DFT results

Crystal & Case & Method & Remark & Result \\
\hline
reaction Ir(EtCp)* + O* → Ir* + cyclo[C(CH2CH3)(O)CHCHCHCH]* on Ir(100) & - & optB88-vdW//rev-vdW-DF2 & this method puts whole depositions too far uphill & ΔE_rxn (species adsorbed separately) 0.71 eV \\
the reaction CH3C(CH2)OH* → CH3C(CH)OH* + H* on Al/Cu-terminated η2-CuAl(001) (axes b < c < a) & - & optB88-vdW//rev-vdW-DF2 & not checked against measurements & ΔE_rxn (species adsorbed separately) 0.54 eV \\
monoclinic HfO2(-111) hydroxylated to 2.3 terminal OH/nm² and 2.3 bridging OH/nm² & reaction O-H* + NbCl5 → O-NbCl4* + HCl (first ligand exchange), simulation cell of area 1.31 nm² & RPBE//r²SCAN+rVV10 & not checked against measurements; a surface atom is also pulled from its site; other bonds change too & overall reaction energy ΔE (isolated reactants → isolated products) -0.23 eV; gaseous product desorption energy 0.04 eV \\
fluorinated bixbyite Y2O3(111), with 9.3 F per nm² & etch step *YF3 + *O + HF(g) + HF(g) → *YF3-F + *O-H + HF(g) (HF splitting its H-F bond over YF3 and O, with a second HF as the proton's relay), 1.94 nm² cell & r²SCAN+rVV10 & not checked against measurements; an adsorbed atom ends beneath the surface; the surface has many forms, and lower ones may exist & rxn energy (sep. reactants → sep. products, best site found) -0.74 eV \\
reaction Co(tmeda)Cl2* → Co(tmeda)Cl* + Cl* on Co/Si-terminated CoSi2(110) & tmeda: tetramethylethylenediamine & r²SCAN+rVV10//rev-vdW-DF2 & this method puts whole depositions too far uphill & ΔE_rxn (species adsorbed separately) -0.71 eV \\
the reaction Zr(cyclo[CCHCHCHCH])(CH3)2(Cp)* → Zr(CH3)2(Cp)* + cyclo[CCHCHCHCH]* on Al-terminated D023-ZrAl3(110) & - & optB88-vdW//rev-vdW-DF2 & this method puts whole depositions too far uphill & ΔE_rxn (species adsorbed separately) -0.02 eV \\
GeSe2 (amorphous) & reaction Ge-Se + H2O → Ge-OH + H-Se of one molecule with one Ge-Se bond, one bond selected for low E_TS, r = 2.41 Å, CN(attacked Ge) = 4 Se, CN(leaving Se) = 2 Ge, θ(Ge–Se–Ge) = 108° & PBE0-D3(BJ) on r²SCAN+rVV10 geometries & the same calculation in r2SCAN+rVV10 missed its lab check on reaction energies; a learned potential made the glass & E(product) − E(empty glass) − E(free molecule) 0.06 eV \\
reaction RuF* → Ru* + F* on Ru/Si-terminated CsCl-type RuSi(110) precovered with 14.4 Ru per nm² & A = 0.97 nm² & rev-vdW-DF2 & this method puts whole depositions too far uphill; the surface itself rearranges; the program warned about an electronic state & ΔE_rxn (species adsorbed separately) -0.13 eV \\
Si0.5Ge0.5(100)-(2×1) with one H per dimer atom & etch step F2(g) → F (on a further Si) + F (on its neighbour Si), with the surface's Si-Si and Ge-Si parted (the first reaction of F2 near the Ge-Si back bond of (*Si)2(*SiH)GeH), near the site: one Si atom starts bonded to Si at 2.36, Si at 2.36, Si at 2.39, Ge at 2.41 Å, 1.22 nm² cell & r²SCAN+rVV10 & not checked against measurements; one random arrangement of the alloy & energy change from the separated reactants to the product -5.34 eV \\
formation of Si(CH3)(OC(CH3)(CHC(CH3)(O)))* and CH3* from Si(CH3)2(OC(CH3)(CHC(CH3)(O)))* on the Pt(111) slab & - & optB88-vdW//rev-vdW-DF2 & not checked against measurements & ΔE_rxn (species adsorbed separately) -0.45 eV \\
the reaction cyclo[CCCHCHCCHCHCH]* → CHCHCCCHCHCCH* on Rh(100) & - & optB88-vdW//rev-vdW-DF2 & not checked against measurements & ΔE_rxn (species adsorbed separately) -1.09 eV \\
reaction Ti(CH3)2Cp2* + H* → Ti(CH3)2(Cp)* + CpH* on Si/Ti-terminated C54-TiSi2(131) (axes a < b < c) & - & RPBE//rev-vdW-DF2 & this method puts whole depositions too far uphill & ΔE_rxn (species adsorbed separately) -0.69 eV \\